Crystal, Space group, System, Theory, Remark, Result
BaO2, C2/c, -, r2SCAN meta-GGA, -, rms displacement along one axis at 0 K (Ba) 0.037 Å; rms displacement along one axis at 0 K (O) 0.071 Å
KBiS2, R-3m, electrons, r²SCAN + spin-orbit coupling, "The undoped crystal's own electrons and holes change the coefficient by 10 μV/K or more up to 10¹⁸ per cm³ at 900 K, and the second set's often at heavier doping and lower temperature too. Those values hang on the gap, and on giving electrons and holes the same relaxation time. r2SCAN usually makes a gap too narrow. HSE06 gives these bands a gap of 1.54 eV", Seebeck coefficient at 600 K (doping 1e+18 per cm³) -501 μV/K; Seebeck coefficient at 600 K (doping 1e+19 per cm³) -306 μV/K; Seebeck coefficient at 600 K (doping 1e+20 per cm³) -135 μV/K